Computed values

compound, case, functional, remark, Al 2p3/2 BE shift from the substrate signal [eV]
bare alpha-Al2O3 (0001), "surface Al atom (bonded to 3 O, and to O of the adsorbate; 0.2 Å above the adsorbate-free surface's top heavy atom) beside intact adsorbed acetylacetone (enol), adsorbate coverage of 0.73 per nm²", HSE06 ΔSCF on r2SCAN+rVV10 geometries, "at best metastable, as a reacted form is lower", 0.50